First-principles data

| compound | case | functional | remark | reaction energy ΔE for V_O (charge 0) + ½N₂ → filled site (charge -1) with EF at the conduction band minimum (negative if favourable) [eV] | reaction energy ΔE for V_O (charge +2) + ½N₂ → filled site (charge -1) with EF at the conduction band minimum (negative if favourable) [eV] |
|---|---|---|---|---|---|
| N occupying the oxygen site in a-InGaZnO₄ | at an O site originally bonded to Ga at 1.83 Å, Zn at 1.93 Å, Zn at 1.96 Å | HSE06 (relaxed in HSE06) | a learned potential made the glass; not checked against measurements, and a related check on crystals missed; one site in one model | 0.26 | 0.78 |